First-principles data

compound  space group  case  theory  remark  result
H2S on alpha-cristobalite SiO2(101) bearing 4.9 surface Si-H bonds per nm²  -  non-dissociative adsorption, θ = 0.61 nm⁻²  rev-vdW-DF2//r2SCAN+rVV10  not checked against measurements  electronic adsorption energy ΔE_ads, exothermic negative -0.19 eV
isolated neutral Cr–I atom pair  -  spin-polarized (unrestricted), lowest state found  scalar-relativistic r2SCAN  spin-contaminated, so the true ground state's may differ  net number of unpaired spins at a separation of 0.35 Å 1; net number of unpaired spins at a separation of 0.4 Å 3
initially clean wurtzite ZnO(10-10) surface after adsorption of 0.7 HBr molecules per nm²  -  1.34 nm^2 surface supercell  r2SCAN+rVV10  -  N_broken (back bonds, per cell) 0.0
amorphous HfO2 with 6.7 OH per nm²  -  trichloro(cyclopentadienyl)hafnium adsorbed on a full inhibitor layer of (dimethylamino)trimethylsilane (bound by SiMe3(NMe2) + H* → SiC3H9* + C2H7N; 2.5 per nm²), 1.19 nm² cell  r2SCAN+rVV10  one patch of a glass that a learned potential made  shortest distance from the molecule's Cl to the surface's H 2.74 angstrom; z-position of the precursor Hf relative to the top heavy atom of the undisturbed layer 0.1 angstrom; Q_Bader(adsorbate) 0.00 e
adsorbate reaction HI* + O* ⟶ OH* + I* on the (0001) surface of ruthenium  -  -  optB88-vdW//rev-vdW-DF2  the same calculation in rev-vdW-DF2 missed its lab check  activation energy Ea (reference: reactants adsorbed separately) 0.02 eV
surface reaction Mo(CH2CHCHCH2)2(CH2CHCCH2)_ads → Mo(CH2CHCHCH2)2_ads + CH2CHCCH2_ads over Mo(110)  -  -  RPBE//rev-vdW-DF2  this method puts whole depositions too far uphill  reaction energy relative to isolated adsorbed species, without coadsorbate interactions -1.05 eV
amorphous Ga-Zn mixed oxide with a molar Ga-to-Zn ratio of 1:1  -  Zn atom (neighbours O at 1.87, 1.92 and 1.97 Å; nearest metal Ga at 2.90 Å; 2.08 Å from the defect) at an O vacancy (charge +1; the missing O was bonded to 1 Ga and 2 Zn; nearest metals Ga at 1.8 Å, Zn at 2.1 Å, Zn at 2.2 Å, Ga at 2.9 Å and Ga at 3.3 Å)  LAK on r2SCAN geometries  not checked against measurements; a learned potential made the glass; the isotropic part lacks core polarization; this form is never the stable one in HSE06  a_iso(⁶⁷Zn) 169 MHz; principal value of A(⁶⁷Zn) with the smallest magnitude 159 MHz; principal value of A(⁶⁷Zn) with the second-largest magnitude 161 MHz; ⁶⁷Zn hyperfine tensor eigenvalue of greatest magnitude 187 MHz
MgO  Fm-3m  cleavage fracture on (100) planes, interlayer spacing 2.10 Å at the cut, mixed Mg/O termination on both faces  r2SCAN meta-GGA  on a k-mesh that may miss the band edges  calculated bandgap at a rigid opening displacement of 1.05 Å 4.41 eV; calculated bandgap at a rigid opening displacement of 1.4 Å 4.03 eV; calculated bandgap at a rigid opening displacement of 1.9 Å 3.67 eV; calculated bandgap at a rigid opening displacement of 2.6 Å 3.45 eV; calculated bandgap at a rigid opening displacement of 3.6 Å 3.43 eV
gaseous RuH  -  name: ruthenium monohydride  B2GP-PLYP-D3(BJ)//ωB97X-D3(BJ)  not checked against measurements  vertical electron affinity 0.50 eV; adiabatic electron affinity (AEA) 0.51 eV; E(neutral) − E(anion) at the anion's equilibrium geometry 0.50 eV
the gas-phase reaction Cr(C6H6)2 → Cr(C6H6) + C6H6  -  -  CCSD(T)//PBE0-D3(BJ)  not checked against measurements  bond dissociation energy at 298 K (as an enthalpy) 334.8 kJ mol⁻¹
β-Si3N4  P63/m  K on Si's site  r2SCAN with HSE06 band edges + a polaron self-interaction correction  an unsure finite-size correction  zero-phonon line (ZPL) for electron capture at q = -2 2.66 eV; reorganisation energy λ for electron capture by a centre of charge -2 0.80 eV; average phonon energy for electron capture in charge state -2 94 meV; lower bound on the electron–phonon coupling strength (Huang–Rhys S) for electron capture at defect charge -2 8.5; classical barrier for nonradiative electron capture in the -2 charge state 1.07 eV; emission FWHM at room temperature for electron capture in charge state -2 0.67 eV
gas-phase dissociative ionization e⁻ + SiCl3(NHtBu) → SiCl3⁺ + NHtBu + 2 e⁻  -  -  PBE0-D3(BJ)//ωB97X-D3(BJ)  not checked against measurements  reaction threshold energy from thermochemistry at 0 K 12.23 eV
amorphous In-Ga-Zn-O (In:Ga:Zn = 1:2:1)  -  O atom (bonded to 2 Ga and 1 Zn; 3.75 Å from the defect) at interstitial H (charge +1; as a hydroxyl; nearest metals Ga at 2.4 Å, Ga at 2.4 Å, Ga at 2.7 Å, Ga at 2.8 Å and Ga at 3.2 Å)  r2SCAN meta-GGA  such values missed their lab check; a learned potential made the glass; includes a lasting rearrangement of the glass  ¹⁷O quadrupolar coupling constant C_Q 2.86 MHz; asymmetry parameter η of the electric field gradient tensor 0.25
the 180° domain wall on (10-10) in wurtzite CdS  -  the zigzag inversion boundary IDB*, at +3% biaxial strain across the polar axis  r2SCAN meta-GGA  not checked against measurements  domain wall energy density 79.3 mJ/m²; domain-wall motion barrier per unit wall area 121.4 mJ/m²; polarisation change across the domain wall 93.6 μC cm⁻²
aqueous cleavage of the Zn-O bond of Zn(OH)(H2O)2-OGa(OH)2(H2O) (a cluster model of an oxide of In, Ga, Zn or Sn, such as IGZO or ITO) by acid hydrolysis with H3O⁺  -  with 3 extra water molecules treated explicitly, 1 mol L⁻¹ etchant, via hydrolysis  r2SCAN-D4/SMD//B3LYP-D4  this method missed its lab check; includes the metal's uptake of water; the metal may hold too few waters; forms with a further bridge, which can be much lower, were left out  ΔG of the reactant complex vs. separated reactants (25 °C) -57.4 kJ mol⁻¹; free energy barrier to Zn–O bond breaking measured from the isolated reactants at 25 °C -40.8 kJ mol⁻¹; Gibbs free energy of the product complex relative to the separated reactants at 25 °C -40.5 kJ mol⁻¹
an isolated pair of neutral H and Ge atoms  -  lowest electronic state found, relative to the separate atoms  scalar-relativistic CCSD(T)  not checked against measurements  interaction energy at a separation of 1.2 Å -1.032 eV; interaction energy at a separation of 1.3 Å -2.044 eV
the aqueous conversion of [MoO2Cl2(OH)(H2O)]⁻ (distorted octahedral, singlet) to [MoO2Cl2(OH)]⁻ (square pyramidal, singlet)  -  balanced by liquid water  ωB97M-V/SMD//B3LYP-D4 with no outer waters  not checked against measurements  standard Gibbs free energy change at 25 °C 1.3 kJ mol⁻¹
the gas-phase dissociative electron attachment e⁻ + AlMe(NMe3) → Al(NMe3) + CH3⁻  -  -  CCSD(T)//ωB97X-D3(BJ)  not checked against measurements  reaction threshold energy from thermochemistry at 0 K 2.92 eV
ZnO:Hf (P63mc, [Hf] = 2.6×10²¹ cm⁻³, 6.25% of Zn sites)  -  neutral dopants in a periodic supercell, undoped r2SCAN lattice parameters, without SOC  LAK on r2SCAN geometries  the same calculation in HSE06 missed its lab check  calculated change in Eg on adding as many electrons to the undoped host in jellium -0.065 eV; increase in the absorption threshold energy on adding the same number of electrons to the undoped host in jellium 2.681 eV; conductivity effective mass of the undoped host with an equal electron concentration in jellium 0.695 m_0; unscreened ωp of the jellium-compensated pristine host at equal electron concentration 3.24 eV
isolated neutral Mg–Ar atom pair  -  stationary Mg atom bombarded by Ar at the stated lab energy, classical treatment, repulsive wall only, lowest state found  scalar-relativistic r2SCAN  not checked against measurements  stopping cross section due to elastic nuclear collisions at 264 eV 388 eV Å²; stopping cross section due to elastic nuclear collisions at 793 eV 584 eV Å²; stopping cross section due to elastic nuclear collisions at 2644 eV 878 eV Å²; stopping cross section due to elastic nuclear collisions at 7931 eV 1070 eV Å²
Ni11Zr9  I4/m  at the r2SCAN equilibrium geometry  r2SCAN+SOC  -  ⟨vF⟩ 2.39 ×10⁵ m/s
amorphous WO3 slab model of tungsten native oxide with 4.1 OH/nm² relative to an amorphous HfO2 slab with 6.7 OH/nm²  -  initial uptake of MoO2Cl2 after the inhibitor butanethiol (100 Pa; a layer with a one-molecule gap in each cell wherever it stays), P_prec = 10 Pa  transition-state theory on rev-vdW-DF2//r2SCAN+rVV10 (no better than guessing on published processes)  this method missed its lab check on sticking probabilities; first steps on ideal surfaces, not a film's selectivity; one patch of a glass that a learned potential made; the limits are for a further step that takes 1 s or no time; this approach missed its lab check on selectivity; uptake on oxidised W is rough  lower limit of log10(uptake rate on oxidized W / uptake rate on HfO2) at 250 °C -4.0; upper limit of the base-10 logarithm of the uptake rate on oxidised tungsten relative to HfO2 at 250 °C -0.5
amorphous Si3N4 with an amorphous Al2O3 overlayer  -  Si atom (bonded to 4 N at 1.71 to 1.77 Å; 1.3 Å into the amorphous Si3N4 from the interface) in a stack  r2SCAN ΔSCF on HSE06 geometries  atoms' shifts narrowly missed their lab check; one small model of the interface; the frozen core made Si's shifts 12% too large in test molecules  ΔBE(Si 2p) vs. the amorphous Si3N4 interior mean -0.05 eV
displacement of 2 H2O from aqueous [In(H2O)6]³⁺ by one C4H4O6²⁻ ion to form [In(C4H4O6)(H2O)4]⁺  -  ligand, in any protonation state: L-tartrate  r2SCAN-D4/SMD//B3LYP-D4 with 12 explicit outer waters  the same calculation in ωB97M-V/SMD missed its lab check; the method's mean absolute error on like measurements is 1.9 log units  log10 of the stability constant at 25 °C 4.9
4H-SiC(0001), with one H on each top Si atom, after adsorbing 2.0 H per nm²  -  reaction 1/2 H2(g) → H(surface), 0.98 nm^2 surface supercell  rev-vdW-DF2//r2SCAN+rVV10  r2SCAN+rVV10 missed its lab check on metals; a rebuilt layer, which a real surface needn't reach; on the hexagonally stacked one of this polytype's two terraces  integral reaction energy at this coverage, averaged from zero coverage 0.67 eV
hcp Ru(0001) / D513 Ni2Al3(11-20) junction  -  layers listed bottom to top, 11:2 commensurate supercell, up to 2.3% strain, close-packed directions misaligned by 2° between successive crystals  r2SCAN + Landauer transport  this method missed its lab check on sharp joins of pure metals; an idealized interface  specific resistance (resistance × area) 2.49 fΩ m²; mean reflection coefficient for electrons arriving from the bottom Ru layer 84.1 %; mean electron reflection probability for incidence from the upper Ni2Al3 51.1 %; G/A (Landauer) 0.2716 ×10¹⁵ S/m²
gaseous RuS2⁺  -  doublet, rearranged, cation of: ruthenium disulfide  ωB97X-D3(BJ)  -  vibrational zero-point energy 0.084 eV
gas-phase ion-pair formation e⁻ + MoCp2(NH2) → MoCp2⁺ + NH2⁻ + e⁻  -  -  r2SCAN-D4//ωB97X-D3(BJ)  not checked against measurements  reaction threshold energy from thermochemistry at 0 K 7.60 eV
A15 Mo3Sn  Pm-3n  -  HSE06 hybrid DFT  not checked against measurements  combined area of the spin-up and spin-down Fermi surfaces 30.8 Å⁻²; ⟨vF⟩ 6.92 ×10⁵ m/s; g(EF), electronic density of states per atom at the Fermi level 0.467 states/(eV atom)
surface reaction CHOH_ads → CH_ads + OH_ads over Ni(111)  -  -  harmonic transition-state theory on RPBE//rev-vdW-DF2  -  log10(k1/s⁻¹), forward step, T = 200 °C 4.9; log10(k1/s⁻¹), forward step, T = 300 °C 6.3; log10(k1/s⁻¹), forward step, T = 400 °C 7.3; log10 of the reverse rate constant in s⁻¹ at 300 °C, per site at unit coverages 1.6
amorphous InGaZnO4 quenched at 270 K/ps  -  O atom (bonded to 3 In and 1 Zn; 3.22 Å from the defect) at an O vacancy (charge 0; the missing O was bonded to 1 In, 1 Ga and 2 Zn; nearest metals Ga at 1.5 Å, Zn at 1.8 Å, In at 2.3 Å, Zn at 2.6 Å and Ga at 3.4 Å)  r2SCAN meta-GGA  such values missed their lab check; a learned potential made the glass; the structure isn't a minimum in HSE06; includes a lasting rearrangement of the glass  ¹⁷O quadrupolar coupling constant C_Q 3.19 MHz; asymmetry parameter η of the electric field gradient tensor 0.41
Si dangling bond backed by two Si and one Ge near the interface of the HfO2/SiO2 stack on Si0.5Ge0.5(001) strained to Si  -  0.5 Å into the Si0.5Ge0.5 from interface 1, the upper (001) face of Si0.5Ge0.5 against SiO2, total charge 0, reaction: Si• + H2 → Si-H + H  HSE06 + transition-state theory with a kT/h prefactor  one path at one site in one model; the bonds that change differ from those named; the released atom ends up bonded, not free; this method missed its lab check  order of magnitude, log10(k/s⁻¹), of the forward rate with zero-point vibrational energy correction at 125 °C -3.5; order of magnitude, log10(k/s⁻¹), of the forward rate with zero-point vibrational energy correction at 400 °C 3.4; base-10 logarithm of the reverse rate constant (s⁻¹) including zero-point energy at 125 °C -0.4; base-10 logarithm of the reverse rate constant (s⁻¹) including zero-point energy at 400 °C 5.3